Simulation summary

[DFT-r2SCAN] MgCd2O3 (space group Cmc21): heat of formation = -1.74 eV per atom
[DFT-r2SCAN] ScZrFeAl3 (space group R3m), (01-12) surface: surface energy σ = 1.84 J/m²
[DFT-r2SCAN] Ni₂FeGa (space group P4/mmm, no. 123): volumetric mass density = 8.66 g/cc, energy above the convex hull of competing phases = 49 meV per atom, cohesive energy per atom = 4.40 eV per atom, density of states at the Fermi level = 0.39 per eV per atom
[r²SCAN+rVV10] Sn₂NF (space group Pccm, no. 49): mean atomic volume = 18.8 Å3/atom